{"compound": "copper gold selenide CuAuSe3", "space_group": "Pnma", "method": "r²SCAN", "shortest Cu–Se distance [angstrom]": 2.37, "shortest Au–Se distance [angstrom]": 2.49}
{"compound": "Sc6CoIr5 intermetallic", "space_group": "Cmmm", "method": "r²SCAN", "shortest Sc–Co distance [angstrom]": 2.75, "shortest Sc–Ir distance [angstrom]": 2.75}
{"compound": "silver lead palladium bromide Ag2PbPdBr8", "space_group": "P2/m", "method": "r2SCAN+rVV10", "shortest Pd–Br distance [angstrom]": 2.52, "shortest Ag–Br distance [angstrom]": 2.77, "shortest Pb–Br distance [angstrom]": 2.92}
{"compound": "magnesium mercury sulfide MgHgS2", "space_group": "P3m1", "method": "r²SCAN", "shortest Mg–S distance [angstrom]": 2.46, "shortest Hg–S distance [angstrom]": 2.55}
{"compound": "Fr3NbTeS3", "space_group": "R3m", "method": "r2SCAN+rVV10", "shortest Nb–S distance [angstrom]": 2.27, "shortest Nb–Te distance [angstrom]": 2.68, "shortest Fr–S distance [angstrom]": 3.62}
{"compound": "protactinium beryllium silicide Pa2BeSi3", "space_group": "Pmm2", "method": "r²SCAN", "shortest Be–Si distance [angstrom]": 2.16, "Si–Si nearest-neighbor distance [angstrom]": 2.32, "shortest Pa–Si distance [angstrom]": 2.96, "shortest Pa–Be distance [angstrom]": 3.01}
{"compound": "HfZr2FeRh2Al3", "space_group": "Amm2", "method": "r²SCAN", "shortest Fe–Al distance [angstrom]": 2.49, "shortest Rh–Al distance [angstrom]": 2.69, "shortest Hf–Rh distance [angstrom]": 2.75, "shortest Zr–Rh distance [angstrom]": 2.77}
{"compound": "cerium actinium uranium nitride CeAc2UN4", "space_group": "P2/m", "method": "r²SCAN", "shortest U–N distance [angstrom]": 2.27, "shortest Ce–N distance [angstrom]": 2.52, "shortest Ac–N distance [angstrom]": 2.72}
{"compound": "lithium cadmium nickel fluoride Li2CdNiF6", "space_group": "R3", "method": "r2SCAN+U", "shortest Li–F distance [angstrom]": 1.91, "shortest Ni–F distance [angstrom]": 2.01, "shortest Cd–F distance [angstrom]": 2.18}
{"compound": "SrAu2InGa intermetallic", "space_group": "I-4m2", "method": "r²SCAN", "shortest Au–Ga distance [angstrom]": 2.73, "shortest Au–In distance [angstrom]": 2.73, "shortest Sr–Au distance [angstrom]": 3.42}
{"compound": "magnesium zinc chromium oxide MgZn2Cr3O8", "space_group": "R-3m", "method": "r2SCAN+U", "shortest Cr–O distance [angstrom]": 1.95, "shortest Zn–O distance [angstrom]": 1.96, "shortest Mg–O distance [angstrom]": 2.05}
{"compound": "CaCoIn4 intermetallic", "space_group": "Pmma", "method": "r²SCAN", "shortest Co–In distance [angstrom]": 2.54, "shortest Ca–Co distance [angstrom]": 3.07}
{"compound": "Ni2RuRh2 intermetallic", "space_group": "P-3m1", "method": "r²SCAN", "Ni–Ni nearest-neighbor distance [angstrom]": 2.46, "shortest Ni–Rh distance [angstrom]": 2.60, "Ru–Ru nearest-neighbor distance [angstrom]": 2.64}
{"compound": "barium rhodium gold germanide Ba2RhAuGe", "space_group": "P4/nmm", "method": "r²SCAN", "shortest Rh–Ge distance [angstrom]": 2.50, "shortest Ba–Au distance [angstrom]": 3.14}
{"compound": "orthorhombic VPO4", "space_group": "Cmcm", "method": "r2SCAN+U", "shortest P–O distance [angstrom]": 1.52, "shortest V–O distance [angstrom]": 1.93}
{"compound": "calcium silicide CaSi23", "space_group": "Pm-3n", "method": "r²SCAN", "Si–Si nearest-neighbor distance [angstrom]": 2.34, "shortest Ca–Si distance [angstrom]": 3.24}